DFT results

Formula	Space group	System	Method	Remark	Result
Hf2AgCu	P4mm	-	HSE06	-	mean atomic volume 18.4 Å³ per atom
Zn2Ge	Fm-3m	-	r²SCAN	-	mean atomic volume 17.6 Å³ per atom
monoclinic NbIn<sub>6</sub>SbTe<sub>4</sub>	C2/m	-	GGA-PBEsol	-	bulk modulus K 43 GPa
rhombohedral SnCdPb<sub>3</sub>Te<sub>5</sub>	R3m	-	r²SCAN	-	electron band mass 0.13 m0
orthorhombic Zn<sub>6</sub>Au<sub>2</sub>CuNb<sub>3</sub>	Cmmm	under uniaxial strain of -3.6% in the [010] direction, other dimensions fixed	optB88-vdW	-	D(E) averaged from about 0.4 eV below to about 0.4 eV above E<sub>F</sub> 0.404 states/eV per atom
cubic RhZrP	F-43m	-	r²SCAN	-	direction-averaged optical dielectric constant 14.73; mean long-wavelength refractive index 3.839; birefringence n<sub>∥</sub> − n<sub>⊥</sub> relative to the optic axis 0.000
tetragonal CoBa<sub>3</sub>N<sub>2</sub>O	P4/mmm	-	LAK	-	maximum site-projected spin moment 2.312 μ_B
CdSnSe	P3m1	-	LDA	without LO-TO splitting	highest phonon wavenumber at q = 0 (without LO–TO splitting) 143 1/cm
orthorhombic Ni<sub>4</sub>CoFeTa<sub>2</sub>	Cmmm	-	r²SCAN	-	lowest optical phonon frequency at Γ (imaginary shown as negative) 88.57 1/cm
trigonal LiI	P-3m1	-	vdW-DF2	-	lowest optical phonon frequency at Γ (imaginary shown as negative) 46.02 1/cm
1T-VSe<sub>2</sub>	-	uniaxial strain ∥ [0001]: -2%	MGGAC	-	total magnetic moment per atom 0.35 Bohr magnetons per atom
monoclinic ordered PbSi<sub>0.5</sub>Ge<sub>1.5</sub>	Cm	at p = 6 GPa	GGA-PBEsol	-	mean atomic volume 25.1 Å³ per atom
hexagonal Ni<sub>4</sub>SiAs<sub>3</sub>	P-6m2	-	HSE06	-	D(E) averaged from about 0.2 eV below to about 0.2 eV above E<sub>F</sub> 0.275 states/eV per atom
monoclinic Pb<sub>2</sub>SrCs<sub>2</sub>Se<sub>4</sub>	C2/m	under biaxial strain of -1.5% in the (001) plane, other dimensions fixed	r²SCAN	-	E(ε) − E(0) 2.661 meV/atom; avg. in-plane stress (+ = tension) -0.799 GPa
rhombohedral B<sub>7</sub>N<sub>6</sub>P	R3m	-	GGA-PBEsol	-	heat of formation -0.97 eV per atom
cubic InZnSc	F-43m	-	HSE06	-	mean atomic volume 21.6 Å³ per atom